When (2,4-dimethylpentadienyl)(ethylcyclopentadienyl)ruthenium adsorbed on amorphous Al2O3 with 7.2 OH per nm² (molecularly adsorbed at 0.90 per nm²) is calculated with r2SCAN+rVV10 (remark: not checked against measurements; one small patch, and a learned potential made the glass; the surface is metastable, as it has a lower form), the adsorption energy (negative if bound) is -1.30 eV.